DFT-PBEsol gives Hg3CdS2Se2 in R-3m a ΔH_f of -0.18 eV per atom.

DFT-r2SCAN gives C4H7BrAtNS2 in Cc a ΔH_f of -0.19 eV per atom.